{"formula": "TbPO4", "sg": "I41/amd", "case": "neutral Tb vacancy", "xc": "r2SCAN with the RPA's correction", "formation energy of a neutral Tb vacancy including the random phase approximation correction [eV]": 17.82}